DFT results

r2SCAN gives Co4MgY in F-43m, no. 216 a ΔH_f of -0.1 eV atom⁻¹.
r2SCAN, for the best-conducting or the mean polarisation gives NH4WO3 in P-4m2, no. 115 an energy of the first plasmon for the polarisation of highest conductivity or averaged over polarisations of 2.36 eV.
r2SCAN predicts that a Cd2YNaS4(0001) slab in P-3m1, no. 164 has a valence band maximum below the vacuum level of 3.6 eV.
r2SCAN, with independent particles gives Sc12Ni3N12H2 in Immm, no. 71 a k_film(193 nm) of 1.53 and a Re(ñ) of the film at 193 nm of 2.23.